* 2H-MoSe2 (P63/mmc) with Sb on 2.08% of the Se sites (6.7×10²⁰ cm⁻³), bulk layered crystal, periodic array of neutral dopants, at the undoped r2SCAN+rVV10 lattice, no spin-orbit coupling: LAK on r²SCAN+rVV10 geometries (remark: the same calculation in HSE06 missed its lab check) optical effective mass along c (undoped host with as many holes in rigid bands) 1.26 m_e, optical effective mass perpendicular to c (undoped host with as many holes in rigid bands) 0.896 m_e
* wurtzite CdSe (P63mc) with Br on 6.25% of the Se sites (1.1×10²¹ cm⁻³), periodic array of neutral dopants, at the undoped r2SCAN+rVV10 lattice, no spin-orbit coupling: r²SCAN (remark: the same calculation in HSE06 missed its lab check) optical effective mass along c (undoped host with as many electrons in rigid bands) 0.449 m_e, optical effective mass perpendicular to c (undoped host with as many electrons in rigid bands) 0.481 m_e
* Ga-doped wurtzite CdS (P6₃mc) with Ga on 1.39% of the Cd sites (2.8×10²⁰ cm⁻³), periodically repeated neutral impurity, at the pure host's r2SCAN+rVV10 lattice constants, SOC not included: r²SCAN (remark: the same calculation in HSE06 missed its lab check) optical effective mass along c (undoped host with as many electrons in rigid bands) 0.287 m_e, optical effective mass perpendicular to c (undoped host with as many electrons in rigid bands) 0.314 m_e